First-principles data

1. Cs2NiF6 in Fm-3m, (110) surface, 12.5 Å film: GGA-PBE EA 5.8 eV
2. hexagonal Sr3GaN3 in #176, (0001) facet, 13.4 Å thick film: GGA-PBEsol EA 2.9 eV